Simulation summary

Calculations on a bilayer of α-In2Se3-type In2Te3 (fourfold side down) midway between AbBcA BaAcB and AbBcA CbBaC stacking (site letters run upward through the stack, cations lowercase and anions uppercase) with rev-vdW-DF2 (remark: not checked against measurements; rough, as the gap is nearly or fully closed; a layer's own planes slip at some shifts, so it may keep its form only by symmetry; sensitive to the choice of valence shells) yield a ΔE vs. AbBcA BaAcB stacking of 26.31 meV per unit cell and an interlayer distance between facing atomic planes of 3.298 Å.